Calculated properties

As5P3 in P1, P1 order with 42% unlike pairs by Hartree-Fock (remark: doubtful: it includes the strain energy of another functional's geometry) → energy measured from that of the P1 ordering with an unlike-pair fraction of 75% -13.80 meV per atom